Computed values

Al8 Mo3 Ti1 in Pm
functional: r2SCAN
average distance from the Al site to its first coordination shell: 2.751 angstrom

Al4 N1 P2 Sb1 in Pm
functional: r2SCAN
average distance from the Al site to its first coordination shell: 2.203 angstrom

ordered Rb0.25Li0.75AlH in Pm
functional: PBEsol
average distance from the Al site to its first coordination shell: 1.707 angstrom

Al4 La1 O9 Sc1 in Cm
functional: PBEsol
average distance from the Al site to its first coordination shell: 2.098 angstrom